amorphous In2O3 (a-In2O3), O atom (of a hydroxyl; neighbours In at 2.16 Å (which has 6 O), In at 2.19 Å (5 O), In at 2.63 Å (6 O); H at 0.978 Å; 0.98 Å from the defect) at two interstitial H from a split H2 (charge 0; as one H on metal and a hydroxyl; the metals nearest to either H are In at 1.9 Å, In at 2.1 Å, In at 2.6 Å, In at 2.6 Å and In at 3.1 Å) by r2SCAN (remark: not checked against measurements; a learned potential made the glass; includes a lasting rearrangement of the glass; with the core hole its sign may differ) -> initial-state O 1s core-level binding energy shift relative to the O average in the defect-free film 0.67 eV, initial-state O 1s core-level shift (CLS) from the same atom's binding energy in the pristine structure 0.81 eV
amorphous ternary oxide containing gallium and zinc in a mole ratio of 1 to 2, O atom (bonded to 1 Ga and 2 Zn; 2.67 Å from the defect) at an O vacancy holding one H (charge -1; as H on metal; the missing O was bonded to 1 Ga and 2 Zn; nearest metals Zn at 1.4 Å, Ga at 1.6 Å, Zn at 2.3 Å, Zn at 3.2 Å and Zn at 3.3 Å) by r2SCAN (remark: not checked against measurements; a learned potential made the glass; metals trap two of the electrons, and in HSE06 such forms are almost never as stable as charge +1; without the cell's charged background, about 0.2 eV higher per unit of positive charge; with the core hole its sign may differ) -> initial-state O 1s core-level binding energy shift relative to the O average in the defect-free film -0.25 eV, initial-state O 1s core-level shift (CLS) from the same atom's binding energy in the pristine structure -0.04 eV
amorphous ternary oxide containing indium and zinc in a mole ratio of 2 to 1, O atom (bonded to 3 In; 2.89 Å from the defect) at an O vacancy (charge 0; the missing O was bonded to 3 In; nearest metals In at 1.3 Å, In at 1.7 Å, In at 3.4 Å, Zn at 3.5 Å and In at 3.5 Å) by r2SCAN (remark: not checked against measurements; a learned potential made the glass; the structure isn't a minimum in HSE06; it may ionize in a larger cell; includes a lasting rearrangement of the glass; with the core hole its sign may differ) -> initial-state O 1s core-level binding energy shift relative to the O average in the defect-free film 0.10 eV, initial-state O 1s core-level shift (CLS) from the same atom's binding energy in the pristine structure -0.01 eV
amorphous ternary oxide containing indium and gallium in a mole ratio of 3 to 1, O atom (bonded to 3 In and 1 Ga; 3.64 Å from the defect) at interstitial H (charge -1; as H on metal; nearest metals Ga at 1.7 Å, In at 2.0 Å, Ga at 2.6 Å, In at 3.6 Å and Ga at 3.7 Å) by r2SCAN (remark: not checked against measurements; a learned potential made the glass; usually not the lowest form at this charge; without the cell's charged background, about 0.2 eV higher per unit of positive charge; with the core hole its sign may differ) -> initial-state O 1s core-level binding energy shift relative to the O average in the defect-free film 0.28 eV, initial-state O 1s core-level shift (CLS) from the same atom's binding energy in the pristine structure -0.27 eV
amorphous In-Ga-Zn oxide (In:Ga:Zn = 1:2:1), O atom (bonded to 1 Ga and 2 Zn; 3.39 Å from the defect) at an O vacancy (charge +2; the missing O was bonded to 1 In and 2 Ga; nearest metals Ga at 2.0 Å, In at 2.4 Å, Ga at 3.0 Å, Ga at 3.1 Å and Ga at 3.2 Å) by r2SCAN (remark: not checked against measurements; a learned potential made the glass; without the cell's charged background, about 0.2 eV higher per unit of positive charge; with the core hole its sign may differ) -> initial-state O 1s core-level binding energy shift relative to the O average in the defect-free film -0.10 eV, initial-state O 1s core-level shift (CLS) from the same atom's binding energy in the pristine structure 0.36 eV
amorphous phase of In-Ga-Zn-O with 1:4:1 cation stoichiometry, O atom (bonded to 3 In; 3.48 Å from the defect) at an O vacancy holding one H (charge +1; as H on metal; the missing O was bonded to 3 Ga; nearest metals Ga at 1.7 Å, Ga at 1.9 Å, Ga at 2.4 Å, Ga at 3.6 Å and Ga at 3.8 Å) by r2SCAN (remark: not checked against measurements; a learned potential made the glass; without the cell's charged background, about 0.2 eV higher per unit of positive charge; with the core hole its sign may differ) -> initial-state O 1s core-level binding energy shift relative to the O average in the defect-free film -0.65 eV, initial-state O 1s core-level shift (CLS) from the same atom's binding energy in the pristine structure 0.13 eV
amorphous In-Ga oxide (In:Ga = 1:1), O atom (neighbours Ga at 1.99 Å (which has 5 O), In at 2.15 Å (5 O), In at 2.18 Å (6 O), In at 2.45 Å (5 O); 2.8 Å from the defect) at an O vacancy (charge +2; the missing O was bonded to 3 In; nearest metals In at 2.7 Å, In at 2.7 Å, Ga at 2.8 Å, In at 2.9 Å and In at 3.2 Å) by r2SCAN (remark: not checked against measurements; a learned potential made the glass; without the cell's charged background, about 0.2 eV higher per unit of positive charge; with the core hole its sign may differ) -> initial-state O 1s core-level binding energy shift relative to the O average in the defect-free film 0.10 eV, initial-state O 1s core-level shift (CLS) from the same atom's binding energy in the pristine structure 0.42 eV
amorphous ternary oxide containing indium and gallium in a mole ratio of 1 to 2, O atom (bonded to 3 In and 1 Ga; to 2 In and 1 Ga without the defect; 2.42 Å from the defect) at interstitial H (charge -1; as a hydroxyl; nearest metals Ga at 2.3 Å, Ga at 2.5 Å, In at 2.5 Å, Ga at 2.9 Å and In at 3.0 Å) by r2SCAN (remark: not checked against measurements; a learned potential made the glass; metals trap two of the electrons, and in HSE06 such forms are almost never as stable as charge +1; includes a lasting rearrangement of the glass; without the cell's charged background, about 0.2 eV higher per unit of positive charge; with the core hole its sign may differ) -> initial-state O 1s core-level binding energy shift relative to the O average in the defect-free film 0.07 eV, initial-state O 1s core-level shift (CLS) from the same atom's binding energy in the pristine structure 0.36 eV
amorphous ternary oxide containing gallium and zinc in a mole ratio of 5 to 1, O atom (bonded to 2 Ga and 1 Zn; 3.07 Å from the defect) at interstitial H (charge +1; as a hydroxyl; nearest metals Ga at 2.4 Å, Ga at 2.5 Å, Ga at 2.5 Å, Zn at 3.0 Å and Ga at 3.1 Å) by r2SCAN (remark: not checked against measurements; a learned potential made the glass; without the cell's charged background, about 0.2 eV higher per unit of positive charge; with the core hole its sign may differ) -> initial-state O 1s core-level binding energy shift relative to the O average in the defect-free film 0.09 eV, initial-state O 1s core-level shift (CLS) from the same atom's binding energy in the pristine structure 0.14 eV
amorphous phase of In-Ga-Zn-O with 5:1:6 cation stoichiometry, O atom (bonded to 4 Zn; 3.80 Å from the defect) at an O vacancy (charge +2; the missing O was bonded to 1 In, 1 Ga and 2 Zn; nearest metals Zn at 1.9 Å, Zn at 2.2 Å, Ga at 2.4 Å, In at 2.6 Å and Zn at 3.1 Å) by r2SCAN (remark: not checked against measurements; a learned potential made the glass; without the cell's charged background, about 0.2 eV higher per unit of positive charge; with the core hole its sign may differ) -> initial-state O 1s core-level binding energy shift relative to the O average in the defect-free film 0.53 eV, initial-state O 1s core-level shift (CLS) from the same atom's binding energy in the pristine structure -0.07 eV
amorphous Ga2O3 (a-Ga2O3), O atom (bonded to 3 Ga; 2.66 Å from the defect) at an O vacancy holding one H (charge +1; as H on metal; the missing O was bonded to 3 Ga; nearest metals Ga at 1.8 Å, Ga at 2.2 Å, Ga at 2.3 Å, Ga at 3.1 Å and Ga at 3.6 Å) by r2SCAN (remark: not checked against measurements; a learned potential made the glass; without the cell's charged background, about 0.2 eV higher per unit of positive charge; with the core hole its sign may differ) -> initial-state O 1s core-level binding energy shift relative to the O average in the defect-free film 0.25 eV, initial-state O 1s core-level shift (CLS) from the same atom's binding energy in the pristine structure 0.08 eV
amorphous InGaZnO4 (a-InGaZnO4), O atom (bonded to 1 In, 2 Ga and 1 Zn; 3.33 Å from the defect) at an O vacancy with one H 3.5 Å away (charge -1; as H on metal; the missing O was bonded to 3 In and 1 Ga; the metals nearest to the vacant site are In at 1.6 Å, In at 1.8 Å, In at 2.2 Å, Zn at 3.5 Å and Ga at 3.6 Å) by r2SCAN (remark: not checked against measurements; a learned potential made the glass; metals trap two of the electrons, and in HSE06 such forms are almost never as stable as charge +1; without the cell's charged background, about 0.2 eV higher per unit of positive charge; with the core hole its sign may differ) -> initial-state O 1s core-level binding energy shift relative to the O average in the defect-free film 0.36 eV, initial-state O 1s core-level shift (CLS) from the same atom's binding energy in the pristine structure 0.03 eV